1. wurtzite gallium(III) nitride (space group P63mc, no. 186), (Mn_{Ga}–Be_{i}) defect complex, charge +2, spin 2, about Cs symmetry, nucleus: Ga with 4 N at 1.93 to 1.97 Å, 3.2 Å from the atom with the most spin, mean of 2 alike: DD-PBE0 on HSE06 geometries ⁶⁹Ga quadrupolar coupling constant C_Q 8.56 MHz, local spin population from Voronoi analysis 0.010 electrons
2. monoclinic hafnia (space group P21/c, no. 14), Al_{Hf}, charge state +1: HSE06 (partly with r2SCAN force constants) + T-matrix (remark: not checked against measurements; the defect's scattering is probably a little low; a charged defect's resonance can depend on the cell's size; the host's anharmonic force constants fit less well than usual; rough, as a distortion around the defect is nearly unstable) lowest phonon scattering resonance frequency (sharp or broad) from phase-shift analysis 2.0 THz